DFT results

According to PBEsol, SrFeSn3 [Fmm2] has a density of states within about 0.4 eV of the Fermi energy of 0.690 states/eV per atom, a spin polarisation near the Fermi level of -34.97 % and a max. atomic spin moment m$_{s}$ of 1.336 μB.
According to HSE12, cobalt phosphoselenide(001) [Pbca] (16.6 Å thick film) has an electron affinity (EA) of 4.04 eV.
According to OFR2, a neutral Zn-on-Au antisite in Ni2AuZn [P4/mmm] (32-atom cell, from the pure elements) (remark: doubtful: it includes the strain energy of another functional's geometry) has a ΔE$_{f}$ of -0.43 eV.
At the PBEsol level, Cs$_{2}$HgClBr$_{3}$(100) [Immm] (8.2 Å thick film) shows a VBM depth below vacuum of 5.21 eV.
According to PBEsol, the (001) surface of Ca3Ag2F8 [P2/m] (9.6 Å film) has a surface energy γ of 0.34 J m-2.
According to MS-B86bl, neutral antisite Mo on the W sublattice (next to 6 Se) in W$_{3}$MoSSe$_{7}$ [Cm] (relative to the pure elements, supercell of 24 atoms) (remark: doubtful: it includes the strain energy of another functional's geometry) has a ΔE$_{f}$ of -0.40 eV.
According to HSE06, a (010) slab of AgZnGaS$_{3}$ (silver zinc gallium sulfide) [Cm] (3.8 Å thick film) has a mean NN distance of 2.259 Å, a film thickness measured between the outermost atomic centers of 2.402 Å and a minimum nearest-neighbour distance of 2.195 Å.
According to SCAN+rVV10, Sn at the Bi position in BiSb$_{5}$Te$_{9}$ [P3m1] (site fraction 1/4) (remark: doubtful: it includes the strain energy of another functional's geometry) has a ΔE$_{sub}$ of 0.00 eV.